## diamond cubic silicon, Al in an interstitial position, q = +2, 1 unpaired spin
GGA-PBEsol results
distance from Al to Si (the 4 nearest Si): 2.48 Å
stretching force constant between Al and Si (the 4 nearest Si): 4.9 eV/Å²
distance from Al to Si (the 5th to 10th nearest Si): 2.75 Å
stretching force constant between Al and Si (the 5th to 10th nearest Si): 1.8 eV/Å²